Calculated properties

With SCAN+rVV10, we obtain for Ca2Cs2AsSb in P4mm, No. 99 (remark: doubtful: it includes the strain energy of another functional's geometry) a formation energy from the elements of -0.98 eV/atom.